Calculated properties

r2SCAN run on Cu2Se [P43212] (remark: without LO-TO splitting) finished: highest-frequency Γ mode without LO–TO splitting = 240 cm^-1
rVV10 run on monoclinic Al₄Se₃S₃ [Cm], uniaxial [001] strain of +1%, laterally clamped (remark: without LO-TO splitting) finished: highest-frequency Γ mode without LO–TO splitting = 479 cm^-1
PBEsol run on rhombohedral Sr₂LiO₂Br [R3̄m] (remark: without LO-TO splitting) finished: highest-frequency Γ mode without LO–TO splitting = 794 cm^-1
r2SCAN run on monoclinic Cd₃Zn₃S₂Te₄ [Cm], +1.5% biaxial (001) strain at constant perpendicular cell length (remark: without LO-TO splitting) finished: highest-frequency Γ mode without LO–TO splitting = 265 cm^-1
SG4 run on orthorhombic Ir₂PtNi [Pmmm] (remark: without LO-TO splitting) finished: highest-frequency Γ mode without LO–TO splitting = 227 cm^-1
PET-MAD-S 1.6 (machine-learned potential) run on CoIrGe2 [Pmn21], -2% uniaxial strain along [010] (remark: without LO-TO splitting) finished: highest-frequency Γ mode without LO–TO splitting = 292 cm^-1
r²SCAN+rVV10 run on trigonal Zr₃S₄Te₂ [P3̄m1], (0001) in-plane biaxial strain of -1% (remark: without LO-TO splitting) finished: highest-frequency Γ mode without LO–TO splitting = 330 cm^-1
r2SCAN run on orthorhombic HfTiSi₂O₈ [C222] (remark: without LO-TO splitting) finished: highest-frequency Γ mode without LO–TO splitting = 912 cm^-1
r²SCAN+rVV10 run on Sc2GeSb2Te7 [P-3m1] (remark: without LO-TO splitting) finished: highest-frequency Γ mode without LO–TO splitting = 241 cm^-1
MACE-MPA-0 (machine-learned potential) run on Mo3Cu [Pm-3n] (remark: without LO-TO splitting) finished: highest-frequency Γ mode without LO–TO splitting = 201 cm^-1
GAM run on tetragonal CuSbN₂ [I4̄2d] (remark: without LO-TO splitting) finished: highest-frequency Γ mode without LO–TO splitting = 658 cm^-1
rVV10 run on monoclinic ZrMoSe₄ [C2/m] (remark: without LO-TO splitting) finished: highest-frequency Γ mode without LO–TO splitting = 262 cm^-1